Computed values

Calculations on the impurity-diffusion jump of one germanium atom into a neighboring ruthenium vacancy in Ru (ruthenium metal) in P6₃/mmc, hexagonal (jump vector (1, 1, 0) in fractional coordinates, jump length 2.7 Å) with r²SCAN + a wind-force scattering model (remark: this method missed its lab check; its sign is often wrong in transition metals) yield an electron-wind coefficient K, the wind's effective charge times the resistivity (negative if pushed along the electron flow) (current along the jump) of 86 μΩ cm.

With RPBE + a wind-force scattering model, we obtain for the jump of one host Al atom into a neighboring Al vacancy in CuAl2 in I4/mcm (2.85 Å jump with fractional vector 0.18, 0.18, -0.5) (remark: the same calculation in r2SCAN missed its lab check) an electron-wind coefficient K, the wind's effective charge times the resistivity (negative if pushed along the electron flow) (current along the jump) of -114 μΩ cm.

Calculations on the hop of a host Al atom into an adjacent Al vacancy in Al-Mo compound Al₅Mo in R3̄c, rhombohedral (2.76 Å hop from the 12c to the 18e Wyckoff position of Al, displacement (0.32, 0.33, -0.09) in fractional coordinates) with LAK + a wind-force scattering model (remark: the same calculation in r2SCAN missed its lab check; the calculated sign isn't robust; its sign is often wrong in transition metals) yield an electron-wind coefficient K, the wind's effective charge times the resistivity (negative if pushed along the electron flow) (current along the jump) of -7 μΩ cm.

With LAK + a wind-force scattering model, we obtain for the jump of one solute Ta atom into a neighboring Cu vacancy in Cu in Fm-3m (2.53 Å jump with fractional vector 0, 0.5, 0.5) (remark: the same calculation in r2SCAN missed its lab check; may depend on the cell's size) an electron-wind coefficient K, the wind's effective charge times the resistivity (negative if pushed along the electron flow) (current along the jump) of -570 μΩ cm.

With LAK + a wind-force scattering model, we obtain for the hop of a host Al atom into an adjacent Al vacancy in Cu-Al compound Cu₂Al₃ in P3̄m1, trigonal (initial site Al 1a, final site Al 2d, hop distance 2.94 Å, jump vector [0.33, 0.67, 0.35] in crystal coordinates) (remark: the same calculation in r2SCAN missed its lab check; the calculated sign isn't robust) an electron-wind coefficient K, the wind's effective charge times the resistivity (negative if pushed along the electron flow) (current along the jump) of -19 μΩ cm.

Calculations on the hop of a host Zr atom into an adjacent Zr vacancy in Al₃Zr (zirconium trialuminide) in I4/mmm, tetragonal (D0_23 structure, jump vector (0, -1, 0) in fractional coordinates, jump length 4 Å) with r²SCAN + a wind-force scattering model (remark: this method missed its lab check; may depend on the cell's size; the crystal distorts easily, so it may depend on the cell; another atom leaves its site on the way; its sign is often wrong in transition metals; the jump passes through an intermediate minimum) yield an electron-wind coefficient K, the wind's effective charge times the resistivity (negative if pushed along the electron flow) (current along the jump) of -317 μΩ cm.

Calculations on the impurity-diffusion jump of one tin atom into a neighboring tantalum vacancy in Ta (tantalum metal) in Im3̄m, cubic (jump vector (0.5, 0.5, 0.5) in fractional coordinates, jump length 2.86 Å) with LAK + a wind-force scattering model (remark: the same calculation in r2SCAN missed its lab check; its sign is often wrong in transition metals) yield an electron-wind coefficient K, the wind's effective charge times the resistivity (negative if pushed along the electron flow) (current along the jump) of 82 μΩ cm.

With LAK + a wind-force scattering model, we obtain for the hop of a host Co atom into an adjacent Co vacancy in CoSi₂ (cobalt disilicide) in Fm3̄m, cubic (jump vector (0, 0.5, 0.5) in fractional coordinates, jump length 3.76 Å) (remark: the same calculation in r2SCAN missed its lab check; its sign is often wrong in transition metals; the jump passes through an intermediate minimum) an electron-wind coefficient K, the wind's effective charge times the resistivity (negative if pushed along the electron flow) (current along the jump) of -514 μΩ cm.

Calculations on the hop of a host Al atom into an adjacent Al vacancy in Al-Li compound Al₃Li in Pm3̄m, cubic (jump vector (0, 0.5, 0.5) in fractional coordinates, jump length 2.83 Å) with r²SCAN + a wind-force scattering model (remark: this method missed its lab check) yield an electron-wind coefficient K, the wind's effective charge times the resistivity (negative if pushed along the electron flow) (current along the jump) of -136 μΩ cm.

With PBEsol + a wind-force scattering model, we obtain for the impurity-diffusion jump of one zinc atom into a neighboring iridium vacancy in Ir (iridium) in Fm3̄m, cubic (jump vector (0, 0.5, 0.5) in fractional coordinates, jump length 2.72 Å) (remark: the same calculation in r2SCAN missed its lab check; its sign is often wrong in transition metals) an electron-wind coefficient K, the wind's effective charge times the resistivity (negative if pushed along the electron flow) (current along the jump) of 29 μΩ cm.

Calculations on the jump of one host Al atom into a neighboring Al vacancy in Al2Ca in Fd-3m (2.82 Å jump with fractional vector 0, 0.25, 0.25) with PBEsol + a wind-force scattering model (remark: the same calculation in r2SCAN missed its lab check) yield an electron-wind coefficient K, the wind's effective charge times the resistivity (negative if pushed along the electron flow) (current along the jump) of -288 μΩ cm.

Calculations on the hop of a host Al atom into an adjacent Al vacancy in Cu-Al compound CuAl in C2/m, monoclinic (migration path of length 2.85 Å and fractional vector [0.19, -0.5, 0.08] within one Al sublattice, Wyckoff position 4i, closest neighbor Cu at 2.43 Å, unit cell angle β of 125°) with LAK + a wind-force scattering model (remark: the same calculation in r2SCAN missed its lab check) yield an electron-wind coefficient K, the wind's effective charge times the resistivity (negative if pushed along the electron flow) (current along the jump) of -95 μΩ cm.

With RPBE + a wind-force scattering model, we obtain for the hop of a host Co atom into an adjacent Co vacancy in CoSi (cobalt monosilicide) in P2₁3, cubic (jump vector (0.21, -0.29, 0.5) in fractional coordinates, jump length 2.7 Å) (remark: the same calculation in r2SCAN missed its lab check; the scattering model may not suit this case; may be far off, as the crystal has few carriers; its sign is often wrong in transition metals) an electron-wind coefficient K, the wind's effective charge times the resistivity (negative if pushed along the electron flow) (current along the jump) of -536 μΩ cm.

With LAK + a wind-force scattering model, we obtain for the jump of one host Ta atom into a neighboring Ta vacancy in TaSi2 in P6222 (3.24 Å jump with fractional vector 0.5, 0, -0.33) (remark: the same calculation in r2SCAN missed its lab check; its sign is often wrong in transition metals) an electron-wind coefficient K, the wind's effective charge times the resistivity (negative if pushed along the electron flow) (current along the jump) of -381 μΩ cm.

Calculations on the jump of one solute In atom into a neighboring Nb vacancy in Nb in Im-3m (2.86 Å jump with fractional vector 0.5, 0.5, 0.5) with LAK + a wind-force scattering model (remark: the same calculation in r2SCAN missed its lab check; its sign is often wrong in transition metals) yield an electron-wind coefficient K, the wind's effective charge times the resistivity (negative if pushed along the electron flow) (current along the jump) of 75 μΩ cm.

Calculations on the hop of a host Ti atom into an adjacent Ti vacancy in TiSi (titanium monosilicide) in Pnma, orthorhombic (jump vector (-0.35, 0.5, 0.26) in fractional coordinates, jump length 3.19 Å) with LAK + a wind-force scattering model (remark: the same calculation in r2SCAN missed its lab check; may be far off, as the crystal has few carriers; its sign is often wrong in transition metals) yield an electron-wind coefficient K, the wind's effective charge times the resistivity (negative if pushed along the electron flow) (current along the jump) of -131 μΩ cm.